Computed values

When B2PN (P-4m2, #115) is calculated with DFT-PBE, the E_mix (ref. BP and BN, both F-43m) is 528.7 meV atom⁻¹.